With r2SCAN meta-GGA, we obtain for monoclinic Ti₃NbMo (C2/m, monoclinic) a maximum sphere-projected spin moment of 0.43 Bohr magnetons.
Calculations on monoclinic V₂Te₃Se (Pm, monoclinic) with r²SCAN+rVV10 yield a maximum sphere-projected spin moment of 1.52 Bohr magnetons.
Calculations on Mn2CuZn6 (P6/mmm) with r2SCAN meta-GGA yield a maximum sphere-projected spin moment of 3.80 Bohr magnetons.
Calculations on orthorhombic Ra₂ZnPuO₆ (Immm, orthorhombic) with r²SCAN+U yield a maximum sphere-projected spin moment of 2.13 Bohr magnetons.
With r2SCAN meta-GGA, we obtain for Sr2GdRuO6 (C2/m) a maximum sphere-projected spin moment of 6.81 Bohr magnetons.
Calculations on monoclinic Sr₂InRuO₆ (P2₁/c, monoclinic) with r2SCAN meta-GGA yield a maximum sphere-projected spin moment of 1.59 Bohr magnetons and a stabilization energy of the best altermagnetic state over the best competing magnetic state of -1.8 meV per magnetic atom.
Calculations on tetragonal Ba₅Yb₈Zn₄O₂₁ (I4/m, tetragonal) with r2SCAN meta-GGA yield a maximum sphere-projected spin moment of 0.92 Bohr magnetons, a mean spin splitting ⟨ΔE_s⟩ of the filled bands (topmost 1 eV) of 0.013 eV, an average spin splitting in the lowest 1 eV of unoccupied states of 0.006 eV and a stabilization energy of the best altermagnetic state over the best competing magnetic state of -0.1 meV per magnetic atom.
Calculations on V2GeN (P63/mmc) with r2SCAN meta-GGA yield a maximum sphere-projected spin moment of 1.00 Bohr magnetons.